DFT results

Crystal; Space group; Method; Result
Mg2ZrO4; Pnma; the learned potential PET-MAD, at its own relaxed structure and not DFT's; "equilibrium volume predicted by a machine-learned interatomic potential 10.29 Å3/atom; E_f (MLIP energies, MLIP-relaxed geometries) -3.163 eV per atom; energy relative to competing phases from a machine-learning potential at its own optimized geometries 153 meV per atom"
TiMoBe4; P63/mmc; r2SCAN meta-GGA; formation enthalpy -0.26 eV per atom
Cu2GeSb2S6; P-42m; optB86b-vdW; net magnetic moment μ 0.00 μB per atom
TiCo2S4; P-3m1; r2SCAN meta-GGA; formation enthalpy -0.83 eV per atom
Ga2In2FeZnO7N; P3m1; r2SCAN+U; net magnetic moment μ 0.00 μB per atom
BaGe2P2; P42mc; HSE06 hybrid DFT; calculated band gap 1.25 eV
CuCsPoTe3; P212121; r2SCAN+rVV10; formation enthalpy -0.39 eV per atom
Zr3O2; Cmc21; r2SCAN meta-GGA; volume per atom 14.7 Å3/atom
IrTiMnO6; P21/c; r2SCAN+U; formation enthalpy -2.05 eV per atom
Cs4NaPbNS3; P1; r2SCAN meta-GGA; net magnetic moment μ 0.00 μB per atom
CrBi2S4; P-1; r2SCAN+rVV10; "calculated density 6.38 g/cm³; energy relative to competing phases 56 meV per atom; E_coh per atom 3.62 eV per atom; density of states at the Fermi energy 0.14 per eV per atom"
ZrAl2N3; P3m1; r2SCAN meta-GGA; calculated band gap 0.00 eV
Sm4AsS3; C2/m; r2SCAN meta-GGA; volume per atom 23.6 Å3/atom
β-chromium orthophosphate; Cmcm; r2SCAN+U; "calculated density 3.93 g/cm³; energy relative to competing phases -36 meV per atom"
Mn2CoBiO6; P21/c; r2SCAN+U+rVV10; volume per atom 10.9 Å3/atom
diindium monoxide; P4/nmm; r2SCAN meta-GGA; formation enthalpy -1.02 eV per atom
Nb4Ba4O11; P4/mmm; r2SCAN meta-GGA; "G-modulus 88 GPa; modulus of elasticity in tension 223 GPa"
IrAuO4; R-3m; r2SCAN meta-GGA; volume per atom 13.0 Å3/atom
SnIrNi; P63/mmc; r2SCAN meta-GGA; net magnetic moment μ 0.00 μB per atom
Mo3As5; P-4n2; r2SCAN+rVV10; net magnetic moment μ 0.00 μB per atom
LiMoO2; I41/amd; r2SCAN+U; "calculated density 5.65 g/cm³; energy relative to competing phases -37 meV per atom"
InAl3O6; P21/c; r2SCAN meta-GGA; "calculated density 4.49 g/cm³; energy relative to competing phases 61 meV per atom; E_coh per atom 5.91 eV per atom"
NbCrN; P4/nmm; r2SCAN meta-GGA; formation enthalpy -0.82 eV per atom
VCrF7; C2; r2SCAN+U+rVV10; "calculated density 3.76 g/cm³; energy relative to competing phases 7 meV per atom"